Simulation summary

CuAlTe2 (copper aluminum telluride) (Pm); r²SCAN+D3(BJ); hole effective mass (harmonic mean over directions): 0.352 m_0
SnLaMg (P31m), neutral Sn_i center, supercell size: 27 atoms, reference: pure elements; GGA-PBEsol; formation enthalpy: 1.23 eV